| Formula | Space group | Theory | Result |
|---|---|---|---|
| Cu2Au6Sn | C2/m | r²SCAN | second-order elastic constant C44 39.8 GPa; second-order elastic constant C55 19.5 GPa; second-order elastic constant C66 35.6 GPa; second-order elastic constant C15 -0.8 GPa; second-order elastic constant C25 -1.5 GPa; second-order elastic constant C35 -1.6 GPa |
| C10H8O6Pb | No. 15 | r²SCAN+rVV10 | second-order elastic constant C46 -0.4 GPa |
| InGaAlSb3 | No. 44 | r²SCAN+rVV10 | second-order elastic constant C11 96.3 GPa; second-order elastic constant C12 21.8 GPa; second-order elastic constant C13 39.0 GPa; second-order elastic constant C22 97.0 GPa; second-order elastic constant C23 40.0 GPa; second-order elastic constant C33 79.8 GPa |
| Ag2SO3 | No. 14 | r²SCAN | second-order elastic constant C46 1.1 GPa |